{"compound": "monoclinic MoN4Nb2Zr", "space_group": "Cm, no. 8", "system": "under biaxial strain of +3% in the (100) plane, other dimensions fixed", "method": "GGA-PBE", "DOS within ~0.2 eV of EF [states/eV per atom]": 0.382, "strain-induced change in total energy [meV/atom]": 34.72, "mean biaxial stress (tension positive) [GPa]": 15.17}